Calculated properties

Zn_Co in Co2ZrSi2 (cobalt zirconium silicide) [I4/mmm] (sublattice concentration 1/10) was studied in PBEsol, where its average DOS within approximately ±0.4 eV of the Fermi level equals 0.594 states/eV per atom.
Within HSE06, Al_Cr in AlB2-type CrB2 (25% Al-doped) is found to have an average DOS within approximately ±0.4 eV of the Fermi level of 0.155 states/eV per atom, a spin polarisation in the vicinity of the Fermi level of 14.49 %, a total spin magnetic moment of the cell of 6.519 μB and a maximum local spin moment of 2.371 μB.
La_Hf in Hf3Zn3N (hafnium zinc nitride) [Fd-3m] (sublattice concentration 1/12) was studied in TM, where its average DOS within approximately ±0.4 eV of the Fermi level equals 0.582 states/eV per atom.
Within r²SCAN+SOC, a neutral Zn vacancy in Ir2Zn2Ga [P4/mbm] (30-atom cell) is found to have an average DOS within approximately ±0.4 eV of the Fermi level of 0.201 states/eV per atom.
Within HSE06, Sc_Cu in CaCu2O3 (calcium copper oxide) [Pmmn] (6.25% Sc-doped) (remark: doubtful: it relaxed to a cell whose proportions differ from the given one's by over 8%) is found to have an average DOS within approximately ±0.4 eV of the Fermi level of 0.171 states/eV per atom.
Within HSE06, neutral V_Pt in intermetallic TiPtNiZn [I-4m2] (32-atom supercell) (remark: doubtful: the average over energy may be far from the value at the Fermi level itself, and can even change the other way) is found to have an average DOS within approximately ±0.4 eV of the Fermi level of 0.295 states/eV per atom.
Within HSEsol, intermetallic SrAg7Zn5 [C2] is found to have an average DOS within approximately ±0.4 eV of the Fermi level of 0.295 states/eV per atom.
Cl_C (site 1 of 2) in Ta4AlC3 (tantalum aluminum carbide) [P6_3/mmc] (4.17% Cl-doped) was studied in r²SCAN+D3(BJ)-ATM, where its average DOS within approximately ±0.4 eV of the Fermi level equals 0.316 states/eV per atom.
Within r²SCAN+SOC, Au_Cu (site 3 of 4) in intermetallic NiCu3 [R-3m] (4.17% Au-doped) (remark: doubtful: differences from other cells or methods may come from unequal k-meshes, smearings or other settings) is found to have an average DOS within approximately ±0.4 eV of the Fermi level of 0.607 states/eV per atom.
Within LDA, OsHBr6 [C2/m] is found to have an average DOS within approximately ±0.4 eV of the Fermi level of 0.741 states/eV per atom and a maximum local spin moment of 0.000 μB.
HfPdSi (hafnium palladium silicide) [P31m] was studied in BEEF-vdW, where its average DOS within approximately ±0.4 eV of the Fermi level equals 0.428 states/eV per atom.
Sc5Te3 (scandium telluride) [P6_3/mcm] was studied in HSE06, where its average DOS within approximately ±0.4 eV of the Fermi level equals 0.613 states/eV per atom, its Hill-averaged shear modulus G_H equals 34.22 GPa, its E_Hill equals 89.23 GPa, its elastic constant C11 equals 130.1 GPa, its elastic constant C12 equals 65.72 GPa and its elastic constant C13 equals 33.39 GPa.
Within r2SCAN, AuInSn [Cm] is found to have an average DOS within approximately ±0.4 eV of the Fermi level of 0.348 states/eV per atom.
A neutral Ni vacancy in RhCoNiAl [I-4m2] (32-atom cell) was studied in r2SCAN, where its average DOS within approximately ±0.4 eV of the Fermi level equals 0.696 states/eV per atom, its spin polarisation in the vicinity of the Fermi level equals -52.04 % and its maximum local spin moment equals 1.863 μB.
Within PBEsol, Sc4As3Te [P6_3/mmc] is found to have an average DOS within approximately ±0.4 eV of the Fermi level of 0.294 states/eV per atom.
Lu_Er in ErNiC2 (erbium nickel carbide) [Amm2] (25% Lu-doped) was studied in PBEsol, where its average DOS within approximately ±0.4 eV of the Fermi level equals 1.011 states/eV per atom, its spin polarisation in the vicinity of the Fermi level equals -75.98 %, its total spin magnetic moment of the cell equals 7.834 μB and its maximum local spin moment equals 2.576 μB.
Within PBEsol, S substituting for N (next to 3 Mo and 2 Zr) in ZrMoN2 [P-6m2] (1 in 16) is found to have an average DOS within approximately ±0.4 eV of the Fermi level of 0.470 states/eV per atom.
Cd substituting for Sn in Cu2Sn [P4/nmm] (1 in 8) was studied in HSE06, where its average DOS within approximately ±0.4 eV of the Fermi level equals 0.267 states/eV per atom.
intermetallic CaYPd4Ga2 [P-6m2] was studied in MN12-SX, where its average DOS within approximately ±0.4 eV of the Fermi level equals 0.371 states/eV per atom.
intermetallic Hf3Pb [P6_3/mmc] was studied in HSE06, where its average DOS within approximately ±0.4 eV of the Fermi level equals 0.652 states/eV per atom.
Ca6MoO8 (calcium molybdenum oxide) [I4/mmm] was studied in PBEsol+SOC, where its average DOS within approximately ±0.4 eV of the Fermi level equals 0.254 states/eV per atom, its maximum local spin moment equals 1.479 μB and its max. abs. orbital moment on a single atom equals 0.162 μB.
Neutral V_Au (site 2 of 4) in intermetallic Au8Cu4Bi [C2/m] (26-atom supercell) was studied in r²SCAN+SOC, where its average DOS within approximately ±0.4 eV of the Fermi level equals 0.355 states/eV per atom.
Within PBEsol, Cu5Si2S7 [P1] is found to have an average DOS within approximately ±0.4 eV of the Fermi level of 0.406 states/eV per atom.
Within HSE06, a neutral Se-on-Mo antisite (site 1 of 3) in Mo3SnS6Se2 [P3m1] (36-atom cell) is found to have an average DOS within approximately ±0.4 eV of the Fermi level of 0.072 states/eV per atom.
Within WC, MoWP2O8F2 [P-1] is found to have an average DOS within approximately ±0.4 eV of the Fermi level of 0.397 states/eV per atom, a spin polarisation in the vicinity of the Fermi level of 12.61 % and a maximum local spin moment of 2.011 μB.
Sn_Sb (5-fold site) in La2PtNi4Sb3 (lanthanum platinum nickel antimonide) [C222] (sublattice concentration 1/9) was studied in SOGGA, where its average DOS within approximately ±0.4 eV of the Fermi level equals 0.756 states/eV per atom.
Ta11Nb [Cmmm] was studied in r²SCAN+SOC, where its average DOS within approximately ±0.4 eV of the Fermi level equals 1.296 states/eV per atom.
Within r2SCAN, Ca_V in spinel MgV2O4 [Fd-3m] (25% Ca-doped) (remark: not the ground state; doubtful: the cells may differ in a second way, such as a distortion that only some of them made, so their differences needn't come from the stated change) is found to have an average DOS within approximately ±0.4 eV of the Fermi level of 0.339 states/eV per atom.
intermetallic Ca2Ag3AlSn4 [C222] was studied in PBEsol, where its average DOS within approximately ±0.4 eV of the Fermi level equals 0.222 states/eV per atom.
Within HSE06, Bi_Zr in HfZr2NbN4 (hafnium zirconium niobium nitride) [P4/mmm] (sublattice concentration 1/8) is found to have an average DOS within approximately ±0.4 eV of the Fermi level of 0.278 states/eV per atom.
Neutral Au_Zn (5-fold site) in intermetallic Ba2Au4Zn3Ga [P-4m2] (30-atom supercell) was studied in mBEEF, where its average DOS within approximately ±0.4 eV of the Fermi level equals 0.418 states/eV per atom.
Within PBEsol, Li_Mg in MgAg2TeSe4 [Imma] (sublattice concentration 1/4) is found to have an average DOS within approximately ±0.4 eV of the Fermi level of 0.365 states/eV per atom.